Calculated properties

Task: estimate the r2SCAN + transition-state theory with a kT/h prefactor result for an O vacancy near the interface in HfO2/SiO2/Si(110) (0.9 Å into the amorphous HfO2 from interface 2, the first interface of SiO2 with HfO2, total charge +1, reaction: H in the O vacancy → the vacancy + H on a nearby anion) (remark: one path at one site in one model; not checked against measurements).
Answer: log10 of the zero-point-corrected forward rate per second (at 125 °C) -26.7 and log10 of the zero-point-corrected forward rate per second (at 400 °C) -10.3

Task: estimate the r2SCAN + transition-state theory with a kT/h prefactor result for a regular O atom near the interface of nitrided SiO2 on the polar faces of 4H-SiC (1.0 Å into the amorphous SiO2 from interface 1, the Si face, (0001), of 4H-SiC against nitrided SiO2, total charge +1, reaction: H in a bond of the channel → H on the interface's O) (remark: one path at one site in one model; not checked against measurements).
Answer: log10 of the zero-point-corrected forward rate per second (at 125 °C) 4.9, log10 of the zero-point-corrected forward rate per second (at 400 °C) 8.4, log10 of the zero-point-corrected reverse rate per second (at 125 °C) -4.3 and log10 of the zero-point-corrected reverse rate per second (at 400 °C) 3.0

Q: What does r2SCAN+rVV10 + transition-state theory with a kT/h prefactor give for an O vacancy near the interface of orthorhombic Hf0.5Zr0.5O2(100) on amorphous SiO2 (1.8 Å into the amorphous SiO2 from interface 1, total charge 0, reaction: Si-Si + HF → Si-F + H-Si) (remark: one path at one site in one model; an end point may not be fully relaxed; may include a change elsewhere in the stack; not checked against measurements)?
A: The log10 of the zero-point-corrected forward rate per second (at 125 °C) is -6.7 and the log10 of the zero-point-corrected forward rate per second (at 400 °C) is 1.6.

Task: estimate the HISS + transition-state theory with a kT/h prefactor result for an N vacancy near the interface of SiO2 on the polar faces of Al0.25Ga0.75N (5.9 Å into the Al0.25Ga0.75N from interface 2, the N face, (000-1), of Al0.25Ga0.75N against SiO2, total charge +2, reaction: H in the N vacancy → the vacancy + H on a nearby anion) (remark: one path at one site in one model; not checked against measurements).
Answer: log10 of the zero-point-corrected forward rate per second (at 125 °C) -20.7 and log10 of the zero-point-corrected forward rate per second (at 400 °C) -6.8

Q: What does HSE06 + transition-state theory with a kT/h prefactor give for regular Hf–O bond, near-interface, HfO2 on Ge(001) (1.8 Å into the amorphous HfO2 from interface 1, the upper (001) face of Ge against HfO2, total charge 0, reaction: among the atoms of Hf-O + HF, a step that breaks O-Hf, O-Hf, O-Hf, O-Hf, Hf-O and O-H and forms O-Hf and O-H) (remark: one path at one site in one model; a more direct path may be much lower; not checked against measurements)?
A: The log10 of the zero-point-corrected forward rate per second (at 125 °C) is -9.3, the log10 of the zero-point-corrected forward rate per second (at 400 °C) is 0.0, the log10 of the zero-point-corrected reverse rate per second (at 125 °C) is -17.3 and the log10 of the zero-point-corrected reverse rate per second (at 400 °C) is -4.7.

Task: estimate the RPBE + transition-state theory with a kT/h prefactor result for oxygen vacancy (V_O) in the vicinity of the GeO2/Ge(001) interface (0.6 Å into the amorphous GeO2 from interface 1, total charge 0, reaction: among the atoms of Ge-Ge + NH3, a step that breaks N-H and forms Ge-H) (remark: one path at one site in one model; a more direct path may be much lower; an end point may not be fully relaxed; the path dips below its start; not checked against measurements).
Answer: log10 of the zero-point-corrected forward rate per second (at 125 °C) 9.9 and log10 of the zero-point-corrected forward rate per second (at 400 °C) 11.4

Q: What does HISS + transition-state theory with a kT/h prefactor give for an O vacancy near the interface of amorphous Al2O3 on monolayer WSe2 (5.8 Å into the amorphous Al2O3 from interface 1, total charge +1, reaction: H in the O vacancy → the vacancy + H on a nearby anion) (remark: one path at one site in one model; not checked against measurements)?
A: The log10 of the zero-point-corrected forward rate per second (at 125 °C) is -24.4 and the log10 of the zero-point-corrected forward rate per second (at 400 °C) is -8.9.

Task: estimate the HSE06 + transition-state theory with a kT/h prefactor result for an N dangling bond (backed by two Si) near the interface of Si3N4 on Si(001) (3.0 Å into the amorphous Si3N4 from interface 1, total charge 0, reaction: N-H → bare N + H on a nearby anion) (remark: one path at one site in one model; not checked against measurements).
Answer: log10 of the zero-point-corrected forward rate per second (at 125 °C) -10.7, log10 of the zero-point-corrected forward rate per second (at 400 °C) -0.8, log10 of the zero-point-corrected reverse rate per second (at 125 °C) 0.8 and log10 of the zero-point-corrected reverse rate per second (at 400 °C) 6.0